Relaxed structures from a DFT study of the etch step PF3(g) → F (on 1 Si) + PF2 (on 1 Ge) (PF3 breaking its P-F bond) on bare Si0.5Ge0.5(100), with buckled dimers (p(2×2))

They can include metastable forms, forms that only their symmetry keeps from distorting, and reference structures, such as a clean host or a free molecule. Many lattices were held, and may come from another functional. Learned potentials proposed many of the starting structures, and made any amorphous part.

A slab (3 F, 28 Ge, 16 H, 1 P and 28 Si atoms), relaxed in r2SCAN+rVV10 with the first 32 atoms held:
76
Lattice="11.0667 0 0 0 11.0667 0 0 0 25" pbc="T T F"
H 3.598 0.842 6.015
H 9.121 0.841 6.005
H 4.704 1.916 6.021
H 10.257 1.954 6.036
H 0.807 3.582 6.037
H 6.372 3.599 6.016
H 1.93 4.685 6.029
H 7.483 4.721 6.046
H 9.133 6.326 6.044
H 3.584 6.371 6
H 4.724 7.489 6.036
H 10.237 7.505 6.044
H 0.831 9.102 6.049
H 6.342 9.119 6.042
H 1.928 10.234 6.016
H 7.467 10.225 6.018
Ge 2.767 0 6.959
Ge 8.3 0 6.959
Si 0 2.767 6.959
Ge 5.533 2.767 6.959
Ge 2.767 5.533 6.959
Si 8.3 5.533 6.959
Si 0 8.3 6.959
Si 5.533 8.3 6.959
Si 1.383 1.383 8.343
Ge 6.917 1.383 8.343
Si 4.15 4.15 8.343
Ge 9.683 4.15 8.343
Si 1.383 6.917 8.343
Si 6.917 6.917 8.343
Ge 4.15 9.683 8.343
Ge 9.683 9.683 8.343
Si 2.708 2.832 9.671
Si 0.046 5.527 9.703
Ge 5.546 5.514 9.728
Ge 2.77 8.252 9.747
Si 8.24 8.325 9.686
Si 5.536 11.064 9.722
Ge 0.009 0.031 9.771
Ge 8.352 2.712 9.79
Ge 4.091 1.41 10.989
Ge 9.646 6.92 10.977
Si 1.351 4.146 11.137
Si 6.96 4.138 11.063
Si 1.42 9.68 11.061
Si 9.734 1.38 11.25
Ge 4.184 6.898 11.237
Ge 6.887 9.685 11.179
Ge 5.539 2.775 12.415
Si 8.28 5.546 12.355
Ge 11.054 8.324 12.408
Si 2.763 11.056 12.369
Si 0.041 2.773 12.578
Ge 2.729 5.486 12.635
Si 5.539 8.306 12.651
Ge 8.337 11.052 12.659
Si 1.476 1.336 13.84
Ge 9.614 4.206 13.876
Si 7.018 6.875 13.853
Si 4.066 9.747 13.855
Ge 6.988 1.526 14.047
Ge 1.448 7.072 14.03
Si 9.617 9.506 14.004
Ge 4.061 3.98 14.059
Si 0.608 10.382 14.607
Si 4.853 0.712 14.661
Si 6.192 4.834 14.652
Si 10.381 6.309 14.686
Ge 3.098 2.189 15.547
Ge 8.631 7.817 15.508
Ge 2.375 8.909 15.463
Ge 7.907 3.323 15.556
P 4.456 6.888 16.913
F 3.205 5.936 17.032
F 5.525 5.838 17.447
F 4.28 7.659 18.268

A slab (3 F, 28 Ge, 16 H, 1 P and 28 Si atoms), relaxed in r2SCAN+rVV10 with the first 32 atoms held:
76
Lattice="11.0667 0 0 0 11.0667 0 0 0 25" pbc="T T F"
H 3.598 0.842 6.015
H 9.121 0.841 6.005
H 4.704 1.916 6.021
H 10.257 1.954 6.036
H 0.807 3.582 6.037
H 6.372 3.599 6.016
H 1.93 4.685 6.029
H 7.483 4.721 6.046
H 9.133 6.326 6.044
H 3.584 6.371 6
H 4.724 7.489 6.036
H 10.237 7.505 6.044
H 0.831 9.102 6.049
H 6.342 9.119 6.042
H 1.928 10.234 6.016
H 7.467 10.225 6.018
Ge 2.767 0 6.959
Ge 8.3 0 6.959
Si 0 2.767 6.959
Ge 5.533 2.767 6.959
Ge 2.767 5.533 6.959
Si 8.3 5.533 6.959
Si 0 8.3 6.959
Si 5.533 8.3 6.959
Si 1.383 1.383 8.343
Ge 6.917 1.383 8.343
Si 4.15 4.15 8.343
Ge 9.683 4.15 8.343
Si 1.383 6.917 8.343
Si 6.917 6.917 8.343
Ge 4.15 9.683 8.343
Ge 9.683 9.683 8.343
Si 2.712 2.821 9.67
Si 0.046 5.531 9.709
Ge 5.553 5.511 9.733
Ge 2.776 8.252 9.744
Si 8.247 8.319 9.69
Si 5.537 11.054 9.718
Ge -0.001 0.043 9.764
Ge 8.346 2.723 9.794
Ge 4.114 1.411 10.989
Ge 9.625 6.898 11.001
Si 1.417 9.691 11.035
Si 1.356 4.144 11.128
Si 6.956 4.133 11.085
Ge 4.189 6.901 11.238
Ge 6.894 9.684 11.172
Si 9.73 1.393 11.251
Si 2.756 11.058 12.347
Ge 5.506 2.787 12.423
Si 8.255 5.548 12.404
Ge 11.059 8.348 12.381
Si 0.03 2.799 12.578
Ge 2.771 5.441 12.621
Ge 8.31 0.017 12.654
Si 5.585 8.279 12.651
Si 1.506 1.392 13.82
Si 4.146 9.785 13.796
Ge 9.576 4.172 13.93
Si 7.007 6.841 13.911
Ge 1.361 6.955 13.944
Ge 4.177 4.021 14.05
Si 9.59 9.517 13.972
Ge 6.981 1.565 14.059
Si 0.503 10.519 14.584
Si 4.849 0.766 14.667
Si 10.293 6.289 14.707
Si 6.081 5.036 15.137
Ge 2.288 8.927 15.062
Ge 3.115 2.253 15.525
Ge 8.621 7.866 15.505
Ge 7.883 3.316 15.61
F 5.614 5.589 16.589
P 2.623 8.622 17.411
F 1.14 8.142 17.747
F 2.459 10.155 17.82

A slab (3 F, 28 Ge, 16 H, 1 P and 28 Si atoms), relaxed in r2SCAN+rVV10 with the first 32 atoms held:
76
Lattice="11.0667 0 0 0 11.0667 0 0 0 25" pbc="T T F"
H 3.598 0.842 6.015
H 9.121 0.841 6.005
H 4.704 1.916 6.021
H 10.257 1.954 6.036
H 0.807 3.582 6.037
H 6.372 3.599 6.016
H 1.93 4.685 6.029
H 7.483 4.721 6.046
H 9.133 6.326 6.044
H 3.584 6.371 6
H 4.724 7.489 6.036
H 10.237 7.505 6.044
H 0.831 9.102 6.049
H 6.342 9.119 6.042
H 1.928 10.234 6.016
H 7.467 10.225 6.018
Ge 2.767 0 6.959
Ge 8.3 0 6.959
Si 0 2.767 6.959
Ge 5.533 2.767 6.959
Ge 2.767 5.533 6.959
Si 8.3 5.533 6.959
Si 0 8.3 6.959
Si 5.533 8.3 6.959
Si 1.383 1.383 8.343
Ge 6.917 1.383 8.343
Si 4.15 4.15 8.343
Ge 9.683 4.15 8.343
Si 1.383 6.917 8.343
Si 6.917 6.917 8.343
Ge 4.15 9.683 8.343
Ge 9.683 9.683 8.343
Si 2.71 2.825 9.673
Si 0.047 5.523 9.704
Ge 5.545 5.516 9.726
Ge 2.772 8.254 9.747
Si 8.243 8.316 9.686
Si 5.54 11.06 9.725
Ge 0.01 0.04 9.762
Ge 8.352 2.717 9.792
Ge 4.102 1.412 10.995
Ge 9.657 6.922 10.981
Si 1.428 9.702 11.047
Si 1.352 4.138 11.14
Si 6.964 4.15 11.063
Si 9.736 1.378 11.248
Ge 4.182 6.892 11.239
Ge 6.892 9.673 11.18
Ge 5.557 2.777 12.41
Si 8.294 5.54 12.36
Ge 0.017 8.336 12.372
Si 2.779 11.054 12.374
Si 0.052 2.755 12.588
Ge 2.731 5.472 12.638
Si 5.55 8.286 12.654
Ge 8.36 11.027 12.65
Si 1.504 1.335 13.86
Ge 9.561 4.148 13.866
Si 7.043 6.869 13.873
Si 4.041 9.689 13.863
Ge 6.967 1.474 14.019
Ge 1.408 7.085 13.958
Si 9.674 9.497 13.983
Ge 4.086 3.978 14.06
Si 0.668 10.36 14.608
Si 4.844 0.648 14.655
Si 6.215 4.824 14.658
Si 10.408 6.197 14.84
Ge 3.146 2.174 15.536
Ge 7.884 3.25 15.537
Ge 8.65 7.848 15.518
Ge 2.375 8.837 15.491
P 10.961 5.598 16.924
F 0.949 4.486 17.118
F 0.499 6.71 17.804
F 9.844 5.081 17.852

A slab (3 F, 28 Ge, 18 H, 1 P and 28 Si atoms), relaxed in r2SCAN+rVV10 with the first 32 atoms held:
78
Lattice="11.0667 0 0 0 11.0667 0 0 0 25" pbc="T T F"
H 3.598 0.842 6.015
H 9.121 0.841 6.006
H 4.704 1.916 6.02
H 10.257 1.954 6.036
H 0.807 3.582 6.037
H 6.372 3.599 6.016
H 1.93 4.685 6.029
H 7.483 4.721 6.046
H 9.133 6.326 6.044
H 3.584 6.371 6
H 4.724 7.488 6.036
H 10.237 7.505 6.044
H 0.831 9.102 6.049
H 6.342 9.119 6.042
H 1.928 10.234 6.016
H 7.467 10.225 6.018
Ge 2.767 0 6.959
Ge 8.3 0 6.959
Si 0 2.767 6.959
Ge 5.533 2.767 6.959
Ge 2.767 5.533 6.959
Si 8.3 5.533 6.959
Si 0 8.3 6.959
Si 5.533 8.3 6.959
Si 1.383 1.383 8.343
Ge 6.917 1.383 8.343
Si 4.15 4.15 8.343
Ge 9.683 4.15 8.343
Si 1.383 6.917 8.343
Si 6.917 6.917 8.343
Ge 4.15 9.683 8.343
Ge 9.683 9.683 8.343
Si 2.718 2.814 9.675
Si 0.047 5.518 9.703
Ge 5.541 5.524 9.728
Ge 2.765 8.265 9.747
Si 8.251 8.308 9.69
Si 5.543 11.055 9.719
Ge 0.003 0.039 9.77
Ge 8.346 2.726 9.794
Ge 4.107 1.39 10.997
Ge 9.652 6.898 10.99
Si 1.357 4.136 11.133
Si 6.95 4.148 11.065
Si 1.409 9.688 11.061
Ge 4.177 6.915 11.239
Ge 6.901 9.681 11.173
Si 9.727 1.393 11.255
Si 2.733 0.016 12.371
Ge 5.505 2.805 12.388
Si 8.247 5.566 12.372
Ge 11.009 8.353 12.375
Si 0.063 2.757 12.593
Ge 2.744 5.467 12.622
Si 5.562 8.305 12.654
Ge 8.354 11.035 12.66
Si 4.083 9.769 13.83
Si 1.501 1.335 13.879
Ge 9.635 4.223 13.863
Si 7.041 6.903 13.896
Ge 1.338 7 13.944
Ge 6.879 1.453 13.978
Ge 4.157 4.023 14.025
Si 9.719 9.545 13.987
Si 4.739 0.754 14.714
Si 10.279 6.348 14.734
Si 6.013 5.135 15.082
Ge 2.22 8.958 15.122
Si 0.437 10.651 15.055
Ge 7.74 3.397 15.186
Ge 3.076 2.308 15.531
Ge 8.627 7.933 15.504
H 0.142 11.021 16.47
H 8.161 3.036 16.62
F 5.662 5.564 16.597
P 2.85 8.261 17.317
F 1.376 7.917 17.822
F 2.984 9.708 17.974

A slab (3 F, 28 Ge, 16 H, 1 P and 28 Si atoms), relaxed in r2SCAN+rVV10 with the first 32 atoms held:
76
Lattice="11.0667 0 0 0 11.0667 0 0 0 25" pbc="T T F"
H 3.598 0.842 6.015
H 9.121 0.841 6.006
H 4.704 1.916 6.02
H 10.257 1.954 6.036
H 0.807 3.582 6.037
H 6.372 3.599 6.016
H 1.93 4.685 6.029
H 7.483 4.721 6.046
H 9.133 6.326 6.044
H 3.584 6.371 6
H 4.724 7.488 6.036
H 10.237 7.505 6.044
H 0.831 9.102 6.049
H 6.342 9.119 6.042
H 1.928 10.234 6.016
H 7.467 10.225 6.018
Ge 2.767 0 6.959
Ge 8.3 0 6.959
Si 0 2.767 6.959
Ge 5.533 2.767 6.959
Ge 2.767 5.533 6.959
Si 8.3 5.533 6.959
Si 0 8.3 6.959
Si 5.533 8.3 6.959
Si 1.383 1.383 8.343
Ge 6.917 1.383 8.343
Si 4.15 4.15 8.343
Ge 9.683 4.15 8.343
Si 1.383 6.917 8.343
Si 6.917 6.917 8.343
Ge 4.15 9.683 8.343
Ge 9.683 9.683 8.343
Si 2.72 2.814 9.672
Si 0.046 5.517 9.701
Ge 5.541 5.524 9.734
Ge 2.762 8.269 9.749
Si 8.252 8.305 9.688
Si 5.543 11.057 9.717
Ge 0 0.041 9.768
Ge 8.343 2.729 9.796
Ge 4.111 1.394 10.998
Ge 9.648 6.891 10.993
Si 1.359 4.136 11.124
Si 6.949 4.148 11.076
Si 1.404 9.694 11.062
Ge 4.173 6.915 11.241
Ge 6.9 9.68 11.163
Si 9.726 1.394 11.254
Si 2.734 0.016 12.37
Ge 5.504 2.814 12.406
Si 8.239 5.565 12.388
Ge 11.013 8.351 12.373
Si 0.065 2.761 12.582
Ge 2.74 5.461 12.617
Si 5.563 8.312 12.646
Ge 8.352 11.033 12.651
Si 4.089 9.771 13.822
Si 1.506 1.355 13.87
Ge 9.646 4.212 13.875
Si 7.033 6.916 13.896
Ge 1.337 6.991 13.937
Ge 6.896 1.443 13.99
Ge 4.142 4.028 14.033
Si 9.696 9.537 13.979
Si 4.752 0.751 14.704
Si 10.279 6.339 14.724
Si 0.449 10.634 14.964
Si 5.988 5.16 15.072
Ge 2.219 8.958 15.105
Ge 7.731 3.407 15.184
Ge 3.083 2.301 15.537
Ge 8.626 7.925 15.507
F 5.638 5.595 16.584
P 2.845 8.323 17.317
F 1.374 7.996 17.838
F 2.983 9.791 17.924
